DFT results

| Crystal | Space group | Method | Remark | Formation enthalpy [eV per atom] |
|---|---|---|---|---|
| Cu2O3 | Fdd2 | GGA-PBEsol | doubtful: two programs disagree under PBEsol | -0.48 |
| CsRb2InCl4 | No. 10 | r2SCAN+rVV10 | - | -1.93 |
| AuZn2 | No. 12 | HSE | - | -0.18 |
| D019 Ti3In | P63/mmc | r²SCAN | - | -0.19 |
| Sn6Se2Te3S | No. 5 | r2SCAN+SOC | - | -0.31 |
| V4CrMn | No. 123 | r2SCAN+rVV10 | - | -0.08 |
| TlMgInCl6 | No. 149 | LAK | doubtful: it includes the strain energy of another functional's geometry | -1.73 |
| Ba2Ti3O8 | No. 12 | DFT-LDA | doubtful: it includes the strain energy of another functional's geometry | -3.37 |
| AgCu2 | No. 194 | MACE-MPA-0 (machine-learned potential) | - | 0.11 |
| W2IrRu | Cmmm | HSE | doubtful: it includes the strain energy of another functional's geometry | -0.13 |
| CaZnSe2 | No. 166 | WC | - | -1.26 |
| LaCaCu2Ga2 | No. 164 | optB88-vdW | - | -0.44 |